{"formula": "monoclinic HfO2", "sg": "P21/c", "case": "interstitial Rh, net spin 1 μB at charge +2 and 0 μB at charge +1", "xc": "HSE06", "remark": "such energies were too low in their lab check", "vertical PL energy, conduction band electron captured by the defect at q = +2 [eV]": 2.53, "vertical photoionisation energy for electron release from charge state +1 [eV]": 4.42}
{"formula": "diamond cubic Si", "sg": "Fd3̄m", "case": "Mg_Si, net spin 3 μB at charge +1 and 2 μB at charge 0", "xc": "HSE06", "remark": "the spin is unsure; such energies were too low in their lab check", "vertical PL energy, conduction band electron captured by the defect at q = +1 [eV]": 0.79, "vertical photoionisation energy for electron release from charge state 0 [eV]": 1.07, "vertical emission energy for recombination of a valence band hole with the defect in charge state 0 [eV]": 0.07, "vertical photoionization energy for hole emission from charge state +1 [eV]": 0.34}
{"formula": "β-Si3N4", "sg": "P63/m", "case": "Si on N's site, on the N site with 3 Si neighbours at a mean 1.74 Å, net spin 1 μB at charge 0 and 0 μB at charge -1, in a metastable form at charge 0", "xc": "HISS", "remark": "one charge is never the lowest (negative U); such values missed their lab check", "vertical PL energy, conduction band electron captured by the defect at q = 0 [eV]": 2.28, "vertical photoionisation energy for electron release from charge state -1 [eV]": 4.50, "vertical emission energy for recombination of a valence band hole with the defect in charge state -1 [eV]": 2.12, "vertical photoionization energy for hole emission from charge state 0 [eV]": 4.35}
{"formula": "alpha-quartz SiO₂", "sg": "P3₂21", "case": "Ir_Si, net spin 3 μB at charge 0 and 2 μB at charge -1, in a metastable form at charge -1", "xc": "r2SCAN", "remark": "such energies were too low in their lab check", "vertical PL energy, conduction band electron captured by the defect at q = 0 [eV]": 1.92, "vertical photoionisation energy for electron release from charge state -1 [eV]": 3.94, "vertical emission energy for recombination of a valence band hole with the defect in charge state -1 [eV]": 2.67, "vertical photoionization energy for hole emission from charge state 0 [eV]": 4.69}
{"formula": "InGaZnO₄", "sg": "P2/m", "case": "P_O, with its cations ordered, on the O site with 2 Ga + 2 Zn neighbours at a mean 2.03 Å, net spin 1 μB at charge +2 and 0 μB at charge +1", "xc": "r2SCAN", "remark": "one charge is never the lowest (negative U); such energies were too low in their lab check", "vertical PL energy, conduction band electron captured by the defect at q = +2 [eV]": 0.47, "vertical photoionization energy for hole emission from charge state +2 [eV]": 1.32}
{"formula": "4H-SiC", "case": "Wᵢ, net spin 0 μB at charge +4 and 1 μB at charge +3", "xc": "HSE06", "remark": "an unsure charge correction; such energies were too low in their lab check", "vertical PL energy, conduction band electron captured by the defect at q = +4 [eV]": 2.39, "vertical photoionization energy for hole emission from charge state +4 [eV]": 0.75}
{"formula": "β-Ga2O3", "sg": "C2/m", "case": "vacancy of Ga, on the Ga site with 4 O neighbours at a mean 1.84 Å, net spin 1 μB at charge -2 and 0 μB at charge -3, in a metastable form at charge -3", "xc": "HSE06", "remark": "one charge is never the lowest (negative U); an unsure charge correction; such energies were too low in their lab check", "vertical PL energy, conduction band electron captured by the defect at q = -2 [eV]": 0.57, "vertical photoionisation energy for electron release from charge state -3 [eV]": 3.11}
{"formula": "zinc-blende SiGe", "case": "Mnᵢ, an ordered alloy, net spin 5 μB at charge +2 and 4 μB at charge +1", "xc": "HISS", "remark": "such values missed their lab check", "vertical PL energy, conduction band electron captured by the defect at q = +2 [eV]": 0.69, "vertical photoionisation energy for electron release from charge state +1 [eV]": 0.90, "vertical emission energy for recombination of a valence band hole with the defect in charge state +1 [eV]": 0.45, "vertical photoionization energy for hole emission from charge state +2 [eV]": 0.66}
{"formula": "wurtzite GaN", "case": "Ge_N, net spin 3 μB at charge +2 and 2 μB at charge +1, in a metastable form at charge +1", "xc": "HISS", "remark": "such values missed their lab check", "vertical PL energy, conduction band electron captured by the defect at q = +2 [eV]": 2.26, "vertical photoionisation energy for electron release from charge state +1 [eV]": 3.49, "vertical emission energy for recombination of a valence band hole with the defect in charge state +1 [eV]": 0.56, "vertical photoionization energy for hole emission from charge state +2 [eV]": 1.80}
{"formula": "α-Al₂O₃", "case": "Ca_Al, net spin 2 μB at charge +1 and 1 μB at charge 0", "xc": "HSE06", "remark": "such energies were too low in their lab check", "vertical PL energy, conduction band electron captured by the defect at q = +1 [eV]": 5.93, "vertical photoionization energy for hole emission from charge state +1 [eV]": 2.18}